Computed values

* La5MgRe3O16 (P-1): r2SCAN electron effective mass 24.00 electron masses
* KAgFeBr5 (C2/c): r2SCAN+U+rVV10 electron effective mass 14.00 electron masses
* MnPO4·H2O (C2/c): r2SCAN+U electron effective mass 20.00 electron masses
* C20H12N6O2 (P21/c, monoclinic): r2SCAN+rVV10 electron effective mass 4.10 electron masses